Calculated properties

Formula	Case	Functional	Remark	Result
N-adatom 2×2 surface of GaN(0001), covered with H	neutral C atom on N's site, 1.05 nm² surface cell	r2SCAN+rVV10	the polar slab has an unscreened field	Bader charge of the C atom (in the second atomic layer) -1.39 e; Bader charge of the C atom (in the fourth atomic layer) -1.48 e; Bader charge of the C atom (in the sixth atomic layer) -1.49 e
oxygen vacancy (V_O) close to the interface between amorphous ZrO2 and amorphous Al2O3	distance to interface 2 = 0.3 Å, in a-Al2O3, nearest neighbors 1 × Al, 2 × Zr	hybrid DFT (HSE06)	one site in one model; one charge is only metastable; the defect moves or rebonds away from this site; not converged with the cell's size; a lower structure may be missing; this method missed its lab check; includes rebonding	vertical level above valence band of amorphous ZrO2 (charge +1 to +2) 1.80 eV; mass-weighted displacement ΔQ between the charge states (+2/+1) 16.9 amu^½ Å
non-crystalline In–Ga–Zn oxide with [In]:[Ga]:[Zn] = 1:2:1	O atom (neighbours Ga at 1.88 Å (which has 4 O), Zn at 2.01 Å (4 O), In at 2.16 Å (5 O), In at 2.49 Å (7 O)), sample 2, generated by quenching, no defect introduced, smeared by 1 eV, energy axis anchored to the peak position measured for ZnO	r2SCAN with half a core hole	such values missed their lab check; a learned potential made the glass	onset of the O K-edge absorption (where the cross-section reaches 0.25 Mb) 532.27 eV; centroid of the O K-edge absorption (over 528 to 548 eV) 538.40 eV; peak energy of the O K-edge absorption (1st of 3 peaks) 536.4 eV; peak energy of the O K-edge absorption (2nd of 3 peaks) 538.9 eV; peak energy of the O K-edge absorption (3rd of 3 peaks) 543.6 eV
IrSi(011) slab with one Ge atom substituted at the Ir site 3.5 Å below its Si-terminated surface	b < a < c setting	BEEF-vdW on rescaled rev-vdW-DF2 geometries	the same calculation in rev-vdW-DF2 missed its lab check on pure metals; a whole plane shifted sideways, so it may depend on the slab's size	substitution energy (Ge taken from solid Ge, Ir returned to solid Ir) 2.06 eV